DFT results

We ran RPA@r²SCAN on PbHfS3 [R3m] and found that its energy per atom referenced to the Pm$\bar{3}$m structure is -98.90 meV per atom.